formula & symmetry & case & theory & remark & result \\
\hline
Y4ZnSe3 & Pm-3m & mercury replacing zinc, on 1 of 4 sublattice sites & hybrid DFT (HSE06) & - & calculated energy gap between occupied and unoccupied states 0.000 eV \\
Cs2RbAsF6 & Fm-3m & - & DFT (LDA) & doubtful: it includes the strain energy of another functional's geometry & formation energy -2.72 eV atom⁻¹ \\
Fe2CoNi2 & R-3m & (10-11) surface, 8.5 Å thick film & LDA (VWN) & doubtful: it includes the strain energy of another functional's geometry & specific surface energy 2.79 J m⁻² \\
Gd3InO6 & Cmc21 & Hg substituting for In, 1 in 4 & DFT (PBEsol) & - & energy of substitution 3.59 eV \\
CdHg5S6 & P1 & Ag substituting for Cd, 1 in 4 & SCAN+rVV10 & - & total magnetization of the cell 0.999 μB; largest on-site spin moment 0.217 μB \\
CaMg2Cu4 & - & film, in (100) orientation,, thickness t ≈ 8 Å (ordered-cell indices) & DFT (r2SCAN) & doubtful & average DOS within approximately ±0.2 eV of the Fermi level 0.339 states/eV per atom \\
Pd7GaAs2 & I4/mmm & (100) surface, 3.9 Å thick film & DFT (PBEsol) & - & average DOS within approximately ±0.2 eV of the Fermi level 0.612 states/eV per atom \\
SrMnZrN3 & - & film, in (110) orientation,, roughly 9 angstroms thick, using the ordered phase's crystallographic axes, outermost strontium atoms replaced by calcium & hybrid DFT (HSE06) & - & magnetization M 0.28 μB/atom \\